DFT results

Task: estimate the r2SCAN result for Cu2O, doped with 10^18 cm⁻³ Na, grown at 900 °C with anion share 1.
Answer: log₁₀ of the charge carried by compensating defects in e per cm³ 16.23